Computed values

r²SCAN with spin–orbit coupling run on skutterudite iridium triarsenide, hole-type charge carriers (remark: The undoped crystal's own electrons and holes change the coefficient by 10 μV/K or more up to 10¹⁸ per cm³ at 600 K and up to 10¹⁸ at 900 K, and the second set's often at heavier doping and lower temperature too. Those values hang on the gap, and on giving electrons and holes the same relaxation time. r2SCAN usually makes a gap too narrow. HSE06 gives these bands a gap of 0.78 eV) finished: Seebeck coefficient at 600 K (doping 1e+18 per cm³) = 248 μV/K, Seebeck coefficient at 600 K (doping 1e+19 per cm³) = 116 μV/K
r²SCAN with spin–orbit coupling run on LiK3P2O7 (C222_1), n-type carriers finished: Seebeck coefficient at 600 K (doping 1e+18 per cm³) = -499 μV/K, Seebeck coefficient at 600 K (doping 1e+19 per cm³) = -304 μV/K, Seebeck coefficient at 600 K (doping 1e+20 per cm³) = -130 μV/K
HSE06 with spin–orbit coupling run on BaAu2SnSeS3 (P1), electrons finished: Seebeck coefficient at 600 K (doping 1e+18 per cm³) = -471 μV/K, Seebeck coefficient at 600 K (doping 1e+19 per cm³) = -278 μV/K, Seebeck coefficient at 600 K (doping 1e+20 per cm³) = -122 μV/K, Seebeck coefficient at 600 K (doping 1e+21 per cm³) = -71 μV/K
HSE06 with spin–orbit coupling run on Li7Ge2 (Cmmm), n-type carriers finished: Seebeck coefficient at 600 K (doping 1e+18 per cm³) = -6 μV/K, Seebeck coefficient at 600 K (doping 1e+19 per cm³) = -6 μV/K, Seebeck coefficient at 600 K (doping 1e+20 per cm³) = -5 μV/K, Seebeck coefficient at 600 K (doping 1e+21 per cm³) = -1 μV/K